Q: What does optB88-vdW give for an In_i (q = 0) center in monoclinic barium indium germanide (Ba3In4Ge2) (C2/m, no. 12) (27 atoms per supercell)?
A: The DOS near E_F (about ±0.4 eV) is 0.416 states/eV per atom.

Q: What does DFT (r2SCAN) give for orthorhombic perovskite SmRhO3?
A: The maximum spin magnetic moment on a single atom is 4.878 μB.

Q: What does HSE06+D3(BJ) give for a Sn_Bi center in trigonal Bi1 Ge1 Te3 (P-31m, no. 162) (on 1 of 6 sublattice sites)?
A: The theoretical largest energy gap near the Fermi level is 0.465 eV and the theoretical ε(lowest unoccupied) − ε(highest occupied) is 0.000 eV.

Task: estimate the v2-sregTM result for the (001) facet of tetragonal Ta2Al intermetallic (I4_1/amd, no. 141) (6.5 Å slab).
Answer: WF 4.60 eV

Q: What does DFT-PBEsol give for the (010) facet of monoclinic strontium calcium oxide (SrCa4O5) (C2/m, no. 12) (3.4 Å slab)?
A: The conduction band minimum below the vacuum level is 1.35 eV.

Q: What does DFT (r2SCAN) give for tetragonal O5 Sc2 Si1 (I4_1/amd, no. 141)?
A: The m_e* is 0.79 mₑ.

Task: estimate the HSE12s result for a Bi_Ti center (3-fold site) in trigonal Mo2 S7 Te1 Ti2 (P3m1, no. 156) (on 1 of 8 sublattice sites).
Answer: maximum spin magnetic moment on a single atom 0.604 μB

Task: estimate the DFT-PBEsol result for a Se_C (q = 0) center in hexagonal C2 Se1 Sn1 Zr4 (P-6m2, no. 187) (32 atoms per supercell) (remark: doubtful).
Answer: DOS near E_F (about ±0.4 eV) 0.312 states/eV per atom